Computed values

PBE predicts that ordered Si0.5Ge0.5 (No. 194) has a formation energy of 0.38 eV per atom. PBE gives a sheet of Bi2Te3 a formation energy of -0.23 eV per atom.